First-principles data

formula; symmetry; case; functional; remark; result
bare monoclinic HfO2(-111); -; "S atom (bonded to 2 H, and to Hf of the surface; donating an H bond to O) of intact adsorbed H2S, coverage 0.76 per nm²"; r²SCAN ΔSCF on r²SCAN+rVV10 geometries; "not checked against measurements; at best metastable, as a reacted form is lower"; "core-level S 2p3/2 binding-energy shift (relative to S bonded to 2 H in gaseous H2S) -1.37 eV; initial-state part of the S 2p3/2 shift (relative to S bonded to 2 H in gaseous H2S) 0.61 eV; final-state (screening) part of the S 2p3/2 shift (relative to S bonded to 2 H in gaseous H2S) -1.98 eV"
amorphous 1:1:4 indium-gallium-zinc oxide; -; mean spectrum of 32 random O atoms, without defects, with a broadening of 1 eV, energy calibration based on the measured peak position of ZnO; r²SCAN with a full core hole; "not checked against measurements; a learned potential made the glass"; peak cross-section of the O K-edge absorption (the only peak) 0.95 Mb
(0001) face of ruthenium with 25% of its hcp hollows filled by oxygen in a 2×2 superstructure; -; "C atom (bonded to 3 H and C; C-C 1.52 Å) of intact adsorbed SiMe3(NEt2), coverage 0.99 × 10¹⁴ cm⁻²"; r²SCAN ΔSCF on r²SCAN+rVV10 geometries; "its lab check passed, but had no case like this; the hole is probably overscreened in this small cell"; core-level C 1s binding energy (from the Fermi level, calibrated to one measured line) 284.97 eV
clean W(110) surface; -; "reaction Hacac → acac* + H* (by O-H scission; Hacac = acetylacetone (enol)), surface cell area 1.13 nm²"; optB88-vdW//r²SCAN+rVV10; r2SCAN+rVV10 missed its lab check on barriers; "activation barrier (from the adsorbed state) 0.79 eV; transition-state energy (relative to the separated reactants) -1.63 eV"
Al; Fm-3m, No. 225; interstitial-substitutional O-S pair, with S replacing Al and displaced from the ideal lattice site,, 108-site supercell, pair separation 2.94 Å, 1 common host neighbor, O coordinated by 4 Al and S by 3 Al; r2SCAN; -; "change in the relaxation volume on pairing 0.4 Å³; largest displacement of a host atom 0.20 Å; Bader charge of O -1.85 e; shortest O-Al distance 1.87 Å; Bader charge of S -1.75 e; shortest S-Al distance 2.37 Å"
gas-phase dissociation SiMe3I⁻ (in loosely held pieces) → SiMe2I⁻ + CH3; -; -; ωB97M-V//ωB97X-D3(BJ); "not checked against measurements; the ion is at best metastable; a dipole-bound anion wouldn't show in this basis"; dissociation energy at 0 K 1.82 eV
α-quartz SiO2; P3221; Al on Si's site, charge +1, spin 1, about C2 symmetry, nucleus: Si with 4 O at 1.60 to 1.63 Å, 3.87 Å from the atom with the most spin, mean of 2 alike; PBEsol on HSE06 geometries; HSE06, which gave the structure, may spread the hole too far; net spin on the atom (in its Voronoi cell) -0.001 electrons
hcp Co; P63/mmc, No. 194; Y_{Co}; PBEsol; -; "local moment on the solute -0.2 μB; change in the total moment from the defect -4.1 μB"
wurtzite Al0.75Sc0.25N alloyed with Y at 8.33% of the cation sites; -; (0001) film, in-plane biaxial strain -2%, a single quasi-random Al32Sc12Y4N48 configuration; r²SCAN+rVV10; -; "mean Bader charge of Al 2.49 e; mean Bader charge of Y 1.95 e; mean Bader charge of Sc 1.87 e; mean Bader charge of N -2.29 e"
Si52N56H16 supercell representing Si-rich amorphous SiN:H with 13 at% H; -; reaction Si-Si + HF → Si-F + H-Si of one molecule with one Si-Si bond, at the bond with the most stable TS found; PBE0-D3(BJ) on r²SCAN+rVV10 geometries; "barely checked against measurements; the glass is a bond-switching model; probably about 0.2 eV too low, to judge by coupled cluster on molecules"; activation barrier (from the molecule's lowest state beside the bond) 1.01 eV
short-circuited Mo(110)/Hf0.5Zr0.5O2(001)/Mo(110) capacitor with a polar Pca2_1 film; -; 8 cation planes thick, ordered alloy, bcc Mo strained to fit the film, abrupt single-domain model, polarization counted from cubic fluorite, with Y in place of all the outermost cations and 1/2 O removed for each outermost cation at its top interface, polarized toward the top interface, planes counted from the interface that the polarization points away from; r²SCAN+rVV10; not checked against measurements; "density of states at the Fermi level in cation plane 7 0.012 per eV per cation; density of states at the Fermi level in cation plane 8 0.17 per eV per cation"
θ-Al2Cu; I4/mcm, No. 140; Sb_{Cu}; r2SCAN; not checked against measurements; "relaxation volume 21.7 Å³; slope of the formation energy with tensile biaxial strain in the (001) plane -105 meV/%; slope of the formation energy with tensile strain under uniaxial stress along [100] -33 meV/%"
Si(100)-(2×1) slab fully H-capped at the dimers, one H per dimer atom; -; "etch step (*Ge)2(*SiH)SiF + HF(g) → (*Ge)2SiF2 + *SiH2 (HF breaking the Si-Si dimer bond; Ge in place of two of the site's Si neighbours), 1.18 nm² supercell"; HSE06-D3(BJ)//r²SCAN+rVV10; not checked against measurements; "adsorption energy before reaction (negative if bound) -0.32 eV; reaction energy (from the separated reactants to the product) -1.39 eV"
displacement of 2 H2O from [Ca(H2O)8]²⁺(aq) by NO3⁻(aq) to form [Ca(NO3)(H2O)6]⁺(aq); -; ligand, in any protonation state: nitrate; r²SCAN-D4/SMD//B3LYP-D4 with 12 explicit outer waters; "the same calculation in ωB97M-V/SMD missed its lab check; the method's mean absolute error on like measurements is 1.9 log units"; log10 of the binding constant at 25 °C 3.4
the gas-phase dissociative electron attachment e⁻ + CrCl2 → CrCl⁻ + Cl; -; -; r²SCAN-D4//ωB97X-D3(BJ); "not checked against measurements; a ground state's spin is unsure"; thermochemical threshold energy at 0 K 2.65 eV
BuOH adsorbed on β-Si3N4(0001) with 6.0 NH2 and 6.0 NH per nm²; -; coverage 0.67 per nm², intact; RPBE-D3//r²SCAN+rVV10; not checked against measurements; adsorption energy (negative if bound) -0.71 eV
gaseous W(C6H6)(CO)2; -; name: (benzene)dicarbonyltungsten; PBE0-D3(BJ)//ωB97X-D3(BJ); -; electronic energy of the triplet relative to the singlet 0.22 eV
indium gallium zinc oxide InGaZnO4; P2/m, No. 10; Se_{O}, ordered cations, at the O site with nearest neighbours 2 Ga + 2 Zn (d_avg = 2.03 Å), spin moment 0 μB in the +2 charge state and 1 μB in the +1 charge state; HSE06; one charge is never the lowest (negative U); "transition level above valence band (+2/+1) 1.38 eV; transition level below conduction band (+2/+1) 1.63 eV"
aqueous cleavage of the In-O bond of In(OH)2(H2O)-OZn(OH)(H2O)2 (a cluster model of an oxide of In, Ga, Zn or Sn, such as IGZO or ITO) by HF; -; microsolvated by 3 extra waters, 1 mol/L etchant, metal binds the entering ligand first; ωB97M-V/C-PCM//B3LYP-D4; "this method missed its lab check; the metal has fewer neighbors than in many solids, so may react far more easily than its film; the metal may hold too few waters; ωB97M-V's barriers on metals are below measured ones; forms with a further bridge, which can be much lower, were left out"; "Gibbs energy barrier at 25 °C (largest rise from the reactants or any minimum reached first) 47.1 kJ/mol; log10 of the Eyring rate per bond in s⁻¹ (25 °C, 1 mol/L of etchant) 4.5"
rutile SnO2; P42/mnm, No. 136; P_{Sn}, charge state +1, free-carrier scattering neglected, defect concentration 1 × 10²⁰ cm⁻³; HSE06 (partly with r²SCAN force constants) + T-matrix and Boltzmann transport; "the same calculation in r2SCAN missed its lab check on dopants that give free carriers; the defect's scattering is probably a little low"; "mean phonon-defect scattering rate from the force-constant change alone (1.5 THz) 0.52 ns⁻¹; mean phonon-defect scattering rate from the force-constant change alone (2 THz) 1.9 ns⁻¹; mean phonon-defect scattering rate from the force-constant change alone (3 THz) 31 ns⁻¹; mean phonon-defect scattering rate from the force-constant change alone (4 THz) 68 ns⁻¹; mean phonon-defect scattering rate from the force-constant change alone (6 THz) 82 ns⁻¹; mean phonon-defect scattering rate from the force-constant change alone (8 THz) 120 ns⁻¹"
HfOs; Pm-3m; r2SCAN structure; r²SCAN + Boltzmann transport with a constant mean free path; not checked against measurements; "transverse orbital magnetoresistance Δρ/ρ (averaged over three axes, with field times mean free path at 100 T nm) 1.4 %; transverse orbital magnetoresistance Δρ/ρ (averaged over three axes, with field times mean free path at 1000 T nm) 60 %; longitudinal orbital magnetoresistance Δρ/ρ (averaged over three axes, with field times mean free path at 100 T nm) 0.17 %; longitudinal orbital magnetoresistance Δρ/ρ (averaged over three axes, with field times mean free path at 1000 T nm) 2.2 %"
interstitial O2 in amorphous In-Ga-O (In:Ga = 1:2); -; relative to O2 in the gas phase, Fermi level at the CBM, averaged over positions next to voids; DD-PBE0; "a learned potential made the glass; not checked against measurements, and a related check on crystals missed; without dispersion"; "formation energy (charge 0) 1.49 eV; formation energy (charge -1) 0.10 eV; formation energy (charge -2) -0.97 eV"
cleavage of the CN–F bond in gas-phase FCN; -; parent molecule: cyanogen fluoride; CCSD(T)//ωB97X-D3(BJ); not checked against measurements; bond dissociation energy at 0 K 5.19 eV
wurtzite ZnO; P63mc; Co on Zn's site, charge +1, spin 2, about Cs symmetry, nucleus: O with 4 Zn at 1.96 to 2.00 Å, 3.2 Å from the atom with the most spin; PBEsol on HSE06 geometries; not a gapped ground state in this method; "isotropic ¹⁷O hyperfine coupling a 0.41 MHz; axial ¹⁷O hyperfine coupling b (A∥ = a + 2b) -0.17 MHz; quadrupole coupling eQVzz/h of ¹⁷O 0.29 MHz; net spin on the atom (in its Voronoi cell) 0.001 electrons"
Al(C2H5)2Cl(ads) → Al(C2H5)2(ads) + Cl(ads) on Al-terminated RuAl(100); -; -; harmonic transition-state theory on rev-vdW-DF2; "this method missed its lab check on barriers; the saddle has no imaginary mode on a rigid slab"; "log10 of the forward rate constant in s⁻¹ (200 °C) 7.6; log10 of the forward rate constant in s⁻¹ (300 °C) 8.6; log10 of the forward rate constant in s⁻¹ (400 °C) 9.3; log10 of the backward rate constant in s⁻¹ (300 °C, per site at unit coverages) 12.2; log10 of the reaction probability per collision from the gas (300 °C) 0.0"
amorphous In-Ga-Zn oxide (In:Ga:Zn = 2:2:1); -; "Ga atom (bonded to 4 O; 3.86 Å from the defect) at interstitial H (charge -1; as a hydroxyl; nearest metals Ga at 2.4 Å, In at 2.6 Å, In at 2.7 Å, In at 3.2 Å and In at 3.2 Å)"; HSE06 on r²SCAN geometries; "such values missed their lab check; a learned potential made the glass; metals trap two of the electrons, and in HSE06 such forms are almost never as stable as charge +1; includes a lasting rearrangement of the glass"; quadrupole coupling C_Q of ⁷¹Ga -16.2 MHz
single Mo adatom on a free-standing pristine 1H-MoS2 monolayer; -; adsorption site, 81-atom periodic sheet; HSE06+rVV10 on r²SCAN+rVV10 geometries; -; "highest filled level relative to the vacuum (on the atom's side) -4.98 eV; lowest empty level relative to the vacuum (on the atom's side) -3.90 eV"
gas-phase dissociative ionization e⁻ + ZrCl2(OMe) → ZrCl(OMe)⁺ + Cl + 2 e⁻; -; -; B2GP-PLYP-D3(BJ)//ωB97X-D3(BJ); not checked against measurements; thermochemical threshold energy at 0 K 11.82 eV
the gas-phase dissociative electron attachment e⁻ + OsOF3 → OsF3 + O⁻; -; -; PBE0-D3(BJ)//ωB97X-D3(BJ); not checked against measurements; thermochemical threshold energy at 0 K 3.88 eV
gaseous InCl2(NEt2)⁻; -; doublet, anion of: dichloro(diethylamido)indium; ωB97X-D3(BJ); -; zero-point energy 3.806 eV
corundum (Al2O3); -; Mo_{Al}, neutral charge state, spin moment 3 μB, defect density 1×10²⁰ cm⁻³, within the RTA at 300 K; HSE06 (partly with r²SCAN force constants) + T-matrix and Boltzmann transport; "the same calculation in r2SCAN missed its lab check; leaves out scattering by the defect's spin or reorientation"; "phonon frequency (below which 50% of the heat is carried) 4.1 THz; phonon mean free path (below which 50% of the heat is carried) 45 nm"
wurtzite GaN; P63mc, No. 186; Ti_{i}, charge +3, spin 1/2, about Cs symmetry, nucleus: Ga with 4 N at 1.94 to 2.00 Å, 3.64 Å from the atom with the most spin, mean of 2 alike; PBEsol on HSE06 geometries; the isotropic part lacks core polarization; "isotropic ⁶⁹Ga hyperfine coupling a 21.3 MHz; axial ⁶⁹Ga hyperfine coupling b (A∥ = a + 2b) 1.06 MHz"